DFT results

According to DFT-HSE06, an O vacancy with 2 N in place of 2 O beside it near the interface of amorphous HfO2 on amorphous In2O3 (6.5 Å into the amorphous In2O3 from interface 1) (remark: one site in one model; involves a charge at which two N have bonded as N2 or its anion; the defect moves or rebonds away from this site) has a net spin polarization N↑ − N↓ in charge state +6 of 0.00 Bohr magnetons.
At the PBEsol ΔSCF on r2SCAN+rVV10 geometries level, a C atom (in C2H5; bonded to 2 H and C, and to Zn of the surface) of reacted AlEt3 (split into C4H10Al (on O) and C2H5 (on Zn)) on hydroxylated wurtzite ZnO(0001), with 5.6 bridging OH per nm² (coverage 0.92 per nm²) (remark: not checked against measurements; the slab has an unscreened polarization field; other products may be lower) shows a ΔBE(C 1s) vs. C bonded to 2 H, C and Al in AlEt3(g) of -2.78 eV.
At the r2SCAN+rVV10 level, an O atom (in C8H18HfO2; bonded to C and Hf) of the adsorbed product of the step O-H* + O-Hf(OtBu)3* → (O)2Hf(OtBu)2* + tBuOH (earlier: Hf(OtBu)4 binds at O-H and loses OtBu as tBuOH) on hydroxylated ($\bar{1}$11) surface of monoclinic HfO$_2$ with 2.3 terminal and 2.3 bridging OH groups per nm² (adsorbate coverage of 0.76 per nm²) (remark: the product may have lower forms) shows an O-C bond distance of 1.43 Å, an O-Hf bond distance of 1.92 Å and a z coordinate relative to the highest non-hydrogen atom of the slab without adsorbate of 2.2 Å.
According to DFT-r2SCAN, an O atom (bonded to 4 In; 3.04 Å from the defect) at an O vacancy with one H 2.3 Å away (charge -1; as H on metal; the missing O was bonded to 4 In; the metals nearest to the vacant site are Ga at 1.6 Å, In at 2.2 Å, In at 2.3 Å, In at 2.6 Å and In at 3.7 Å) in amorphous In-Ga oxide (In:Ga = 3:1) (remark: not checked against measurements; a learned potential made the glass; it may ionize in a larger cell; metals trap two of the electrons, and in HSE06 such forms are almost never as stable as charge +1; without the cell's charged background, about 0.2 eV higher per unit of positive charge; with the core hole its sign may differ) has an initial-state O 1s core-level shift (CLS) from the mean O binding energy in the defect-free film of 0.63 eV and an initial-state ΔBE(O 1s) vs. the same atom without the defect of 0.11 eV.